Within PET-OMat-S (machine-learned potential), CsMgAuS2 [Cmme] is found to have a volume per atom of 28.4 A^3/atom. CsAuSe2O8 [P-1] was studied in HSE06+BSE, where its lowest direct exciton binding energy equals 2.454 eV and its photon energy of the first optically allowed exciton resonance equals 2.792 eV. GaB2NSb2 [P3m1] was studied in DFT (PBEsol), where its volume per atom equals 16.1 A^3/atom. Within r2SCAN+rVV10, RhIn2 [P4/mmm] (on the lattice of CoIn2) is found to have a mean density of states in a window of roughly ±0.2 eV centred on E_F of 0.407 states/eV per atom and a Fermi velocity averaged over the Fermi surface of 8.537 10⁵ m/s.